First-principles data

MoRhTiV (P4mm, #99)
functional: r2SCAN
plasma frequency: 2.80 eV
rms Fermi velocity: 3.31 ×10⁵ m/s
resistivity times mean free path: 22.9 ×10⁻¹⁶ Ω m²
lowest plasma frequency: 2.44 eV
highest plasma frequency: 2.96 eV
resistivity times mean free path along best axis: 20.7 ×10⁻¹⁶ Ω m²

FeIrTaTi (F-43m, #216)
functional: r2SCAN
plasma frequency: 3.99 eV
rms Fermi velocity: 3.98 ×10⁵ m/s
resistivity times mean free path: 12.8 ×10⁻¹⁶ Ω m²
spin polarisation of current: 38 %